DFT results

the reaction Si3H8* → SiH3SiH2* + SiH3* on Si-terminated CoSi2(111) by RPBE//rev-vdW-DF2 (remark: not checked against measurements; an adsorbed state has a lower form, perhaps behind a barrier; a bond is so stretched that an adsorbate may be little more than its pieces) => ΔE of reaction with adsorbates at infinite separation -1.48 eV
the reaction Zn(C2H5)2* + MoF5* → Zn(C2H5)2F* + MoF4* on Mo(110) by optB88-vdW//rev-vdW-DF2 (remark: this method puts whole depositions too far uphill; a bond is so stretched that an adsorbate may be little more than its pieces) => ΔE of reaction with adsorbates at infinite separation -0.40 eV
formation of MoF4* and HF* from MoF5* and H* on Si-terminated MoSi2(10-11) (hexagonal phase) by r²SCAN+rVV10//rev-vdW-DF2 (remark: this method puts whole depositions too far uphill; the surface itself rearranges) => ΔE of reaction with adsorbates at infinite separation 1.28 eV
decomposition of surface-bound CH3CHC to surface-bound CH2CHC and hydrogen adatom on Rh(211) by rev-vdW-DF2 (remark: not checked against measurements) => ΔE of reaction with adsorbates at infinite separation -0.37 eV
reaction SiN(CH3)2* → N(CH3)2* + Si* on Si-terminated MnP-type RhSi(011) (axes b < a < c) by r²SCAN+rVV10//rev-vdW-DF2 (remark: not checked against measurements) => ΔE of reaction with adsorbates at infinite separation -0.11 eV
surface reaction CH3NC(CH3)O* + O* ⟶ CH3C(O)NCH2* + OH* on the Ru(10-15) slab by rev-vdW-DF2 (remark: not checked against measurements) => ΔE of reaction with adsorbates at infinite separation 0.37 eV
α-cristobalite SiO2(101) at a single-silanol coverage of 4.9 groups/nm², etch step (*O)2HfF2 + HF(g) → (*O)HfF3 + *OH (HF breaking the Hf-O back bond; once the site has reacted with 1 HF; Hf in place of the reacting Si atom; the site also has a dative bond to *OH), computational cell spanning 1.63 nm² in the surface plane by HSE06-D3(BJ)//r²SCAN+rVV10 (remark: not checked against measurements; other bonds change too) => reaction energy at the most favourable site found (product relative to separated reactants) -0.54 eV
CHCCHCHC* dissociation into CCHCHC* and CH* on Ir(111) by r²SCAN+rVV10//rev-vdW-DF2 (remark: not checked against measurements) => ΔE of reaction with adsorbates at infinite separation -0.66 eV
clean m-HfO2(-111), ligand transfer O* + SO2Cl2 → O-SO2Cl* + Cl*, which hands Cl to a top Hf atom (originally bonded to 6 O), simulation cell with a 1.31 nm² cross-section parallel to the surface by rev-vdW-DF2//r²SCAN+rVV10 (remark: not checked against measurements; the ligand ends on another atom) => energy of reaction, separated reactants to product -2.02 eV, reaction energy relative to the separated reactants, at the most favorable site found -2.82 eV
decomposition of surface-bound Al(C2H5)2(CH3) to surface-bound Al(C2H5)2 and CH3 on aluminum-terminated Al3Ta(110) by rev-vdW-DF2 (remark: this method puts whole depositions too far uphill) => ΔE of reaction with adsorbates at infinite separation 0.19 eV
Ti(NH3)I2* → TiI2* + NH3* on N/Ti-terminated TiN(100) by rev-vdW-DF2 (remark: this method puts whole depositions too far uphill) => ΔE of reaction with adsorbates at infinite separation 0.06 eV
HfN(100), Hf/N-terminated: C2H6* → 2 CH3* by r²SCAN+rVV10//rev-vdW-DF2 (remark: not checked against measurements; the program warned about an electronic state) => ΔE of reaction with adsorbates at infinite separation -0.85 eV
W(110) with 5.3 Cl per nm² on its terrace, etch step *WCl4 + *Cl → WCl5(g) (the W is an adatom, and takes Cl from the terrace), 1.13 nm² cell by RPBE//r²SCAN+rVV10 (remark: not checked against measurements; the open-shell product is less sure) => reaction energy including product desorption 2.95 eV, product desorption energy 2.69 eV
otherwise clean Si(001)-(2×1) with one subsurface C atom directly below the reaction site, reaction SiH3* → SiH2* + H* (decomposition of an adsorbed fragment; the group's H moves to a surface Si atom that is three or more bonds from its site, and its Si atom bonds to a surface Si atom that is two bonds from its site) at the two atoms of one dimer (Si-SiH3 and Si-H), cell cross-section 2.36 nm² parallel to the surface by RPBE//r²SCAN+rVV10 (remark: not checked against measurements; a state with two lone dangling bonds may have a lower, spin-polarized form) => reaction energy (negative = exothermic) -0.84 eV
dissociation of adsorbed AlClI2 into AlI2* and Cl* on Al-terminated θ-CuAl2(001) by optB88-vdW//rev-vdW-DF2 (remark: this method puts whole depositions too far uphill) => ΔE of reaction with adsorbates at infinite separation -0.05 eV
decomposition of chemisorbed or physisorbed CHNH2 to surface-bound CNH2 and H on Al/Rh-terminated RhAl(110) by RPBE//rev-vdW-DF2 (remark: not checked against measurements) => ΔE of reaction with adsorbates at infinite separation -0.11 eV